DFT results

Within CCSD(T)//ωB97X-D3(BJ), AgCl⁻ formation through loss of neutral NH3 in DEA to gaseous AgCl(NH3) (remark: not checked against measurements) is found to have a minimum energy thermochemically required for the reaction at 0 K of -0.24 eV.
Within r2SCAN-D4//ωB97X-D3(BJ), the gas-phase dissociative electron attachment e⁻ + 1-C4H8 → C2H5⁻ + C2H3 (parent molecule: 1-butene) (remark: not checked against measurements) is found to have a minimum energy thermochemically required for the reaction at 0 K of 4.29 eV.
Within ωB97M-V//ωB97X-D3(BJ), the gas-phase dissociative electron attachment e⁻ + IrCp(chd) → Ir(chd)⁻ + Cp (chd: 1,3-cyclohexadiene) (remark: not checked against measurements) is found to have a minimum energy thermochemically required for the reaction at 0 K of 4.88 eV.
Within B2GP-PLYP-D3(BJ)//ωB97X-D3(BJ), F⁻ production by DEA to gas-phase BF(NH2) with B(NH2) as the neutral fragment (remark: not checked against measurements) is found to have a minimum energy thermochemically required for the reaction at 0 K of 2.29 eV.
the gas-phase dissociative ionization e⁻ + ZnMe(OMe) → Zn(OMe) + CH3⁺ + 2 e⁻ was studied in ωB97M-V//ωB97X-D3(BJ) (remark: not checked against measurements), where its minimum energy thermochemically required for the reaction at 0 K equals 12.99 eV.
Within ωB97M-V//ωB97X-D3(BJ), the gas-phase dissociative ionization e⁻ + ZrCl3I → ZrCl3 + I⁺ + 2 e⁻ (remark: not checked against measurements; includes a large, rough spin-orbit shift) is found to have a minimum energy thermochemically required for the reaction at 0 K of 13.57 eV.
Within ωB97M-V//ωB97X-D3(BJ), the gas-phase ion-pair formation e⁻ + MeSO3H → CH3SO2⁺ + OH⁻ + e⁻ (parent molecule: methanesulfonic acid) (remark: not checked against measurements) is found to have a minimum energy thermochemically required for the reaction at 0 K of 10.79 eV.
the gas-phase dissociative ionization e⁻ + BH3(AsH3) → BH3 + AsH3⁺ + 2 e⁻ was studied in PBE0-D3(BJ)//ωB97X-D3(BJ) (remark: not checked against measurements), where its minimum energy thermochemically required for the reaction at 0 K equals 10.52 eV.
the gas-phase dissociative ionization e⁻ + ZnMe(OH) → ZnMe⁺ + OH + 2 e⁻ was studied in r2SCAN-D4//ωB97X-D3(BJ) (remark: not checked against measurements), where its minimum energy thermochemically required for the reaction at 0 K equals 11.71 eV.
the gas-phase dissociative ionization e⁻ + Si(NMe2)4 → Si(NMe2)3 + NMe2⁺ + 2 e⁻ was studied in B2GP-PLYP-D3(BJ)//ωB97X-D3(BJ) (remark: not checked against measurements; a ground state's spin is unsure; the ion is taken intact, though it has a lower isomer), where its minimum energy thermochemically required for the reaction at 0 K equals 13.01 eV.
Within ωB97M-V//ωB97X-D3(BJ), the gas-phase ion-pair formation e⁻ + SnEtCl → SnCl⁻ + C2H5⁺ + e⁻ (remark: not checked against measurements) is found to have a minimum energy thermochemically required for the reaction at 0 K of 8.84 eV.
the gas-phase dissociative electron attachment e⁻ + Si(nPr)(OMe)3 → Si(nPr)(OMe)2 + OCH3⁻ was studied in B2GP-PLYP-D3(BJ)//ωB97X-D3(BJ) (remark: not checked against measurements), where its minimum energy thermochemically required for the reaction at 0 K equals 3.73 eV.
the gas-phase ion-pair formation e⁻ + Nb(NtBu)(NEt2)3 → Nb(NEt2)3⁺ (rearranged) + NtBu⁻ + e⁻ was studied in ωB97M-V//ωB97X-D3(BJ) (remark: not checked against measurements), where its minimum energy thermochemically required for the reaction at 0 K equals 10.18 eV.
dissociative electron ionisation of an isolated ReCl3 molecule giving neutral ReCl2, Cl⁺ and 2 outgoing electrons was studied in B2GP-PLYP-D3(BJ)//ωB97X-D3(BJ) (remark: not checked against measurements), where its minimum energy thermochemically required for the reaction at 0 K equals 16.22 eV.
the gas-phase dissociative electron attachment e⁻ + Zr(NMe2)4 → Zr(NMe2)3⁻ + NMe2 was studied in ωB97M-V//ωB97X-D3(BJ) (remark: not checked against measurements), where its minimum energy thermochemically required for the reaction at 0 K equals 3.71 eV.
e + Ru(C2H4)(CO)2 → CO + Ru(C2H4)(CO)+ + 2e (dissociative ionization, gas phase) was studied in B2GP-PLYP-D3(BJ)//ωB97X-D3(BJ) (remark: not checked against measurements), where its minimum energy thermochemically required for the reaction at 0 K equals 9.25 eV.
the gas-phase ion-pair formation e⁻ + InMe2(NH2) → InMe(NH2)⁺ + CH3⁻ + e⁻ was studied in B2GP-PLYP-D3(BJ)//ωB97X-D3(BJ) (remark: not checked against measurements), where its minimum energy thermochemically required for the reaction at 0 K equals 8.92 eV.
Within r2SCAN-D4//ωB97X-D3(BJ), electron ionization of gaseous BH2(SiH3) with neutral loss of BH2 to leave SiH3⁺ and 2 free electrons (remark: not checked against measurements) is found to have a minimum energy thermochemically required for the reaction at 0 K of 11.74 eV.
Within ωB97M-V//ωB97X-D3(BJ), the gas-phase dissociative electron attachment e⁻ + SiPh(OMe) → Si(OMe)⁻ + Ph (remark: not checked against measurements) is found to have a minimum energy thermochemically required for the reaction at 0 K of 3.39 eV.
the gas-phase dissociative electron attachment e⁻ + AsH2Ph → AsH2 + Ph⁻ was studied in CCSD(T)//ωB97X-D3(BJ) (remark: not checked against measurements), where its minimum energy thermochemically required for the reaction at 0 K equals 1.99 eV.
the gas-phase dissociative electron attachment e⁻ + TeH(tBu) → TeH⁻ + tBu was studied in r2SCAN-D4//ωB97X-D3(BJ) (remark: not checked against measurements), where its minimum energy thermochemically required for the reaction at 0 K equals -0.25 eV.
Within ωB97M-V//ωB97X-D3(BJ), the gas-phase dissociative ionization e⁻ + B(CF3)Cl2 → B(CF3)Cl + Cl⁺ + 2 e⁻ (remark: not checked against measurements) is found to have a minimum energy thermochemically required for the reaction at 0 K of 18.31 eV.
Ir(NH2)(g) + e⁻ → Ir(g) + NH2⁻(g) was studied in r2SCAN-D4//ωB97X-D3(BJ) (remark: not checked against measurements), where its minimum energy thermochemically required for the reaction at 0 K equals 2.67 eV.
Within ωB97M-V//ωB97X-D3(BJ), dissociative electron attachment to gas-phase SeCl producing Se⁻ and Cl (remark: not checked against measurements) is found to have a minimum energy thermochemically required for the reaction at 0 K of 0.74 eV.